DFT results

[r2SCAN+rVV10] bismuth selenide iodide (BiSeI) (Pnma, no. 62): Pugh ratio (K/G) = 2.12, longitudinal acoustic velocity = 2.20 km s⁻¹, transverse sound velocity = 1.18 km s⁻¹, average sound speed v_avg = 1.32 km s⁻¹, θ_Debye = 123 K, glass limit of κ_lat = 0.25 W m-1 K-1
[r2SCAN+rVV10] C5H5Ag2Cl2NS (P2_1/c, no. 14): Pugh ratio (K/G) = 2.76, longitudinal acoustic velocity = 3.28 km s⁻¹, transverse sound velocity = 1.62 km s⁻¹, average sound speed v_avg = 1.82 km s⁻¹, θ_Debye = 231 K, glass limit of κ_lat = 0.66 W m-1 K-1
[DFT-r2SCAN] Pt8Mn (I4/mmm, no. 139) (remark: metallic, and in good metals electrons carry most of the heat): Pugh ratio (K/G) = 2.99, longitudinal acoustic velocity = 4.29 km s⁻¹, transverse sound velocity = 2.06 km s⁻¹, average sound speed v_avg = 2.32 km s⁻¹, θ_Debye = 279 K, glass limit of κ_lat = 0.77 W m-1 K-1
[DFT-r2SCAN] NiY4B14 (P4/mnc, no. 128) (remark: metallic, and in good metals electrons carry most of the heat): Pugh ratio (K/G) = 1.16, longitudinal acoustic velocity = 9.19 km s⁻¹, transverse sound velocity = 5.82 km s⁻¹, average sound speed v_avg = 6.40 km s⁻¹, θ_Debye = 876 K, glass limit of κ_lat = 2.4 W m-1 K-1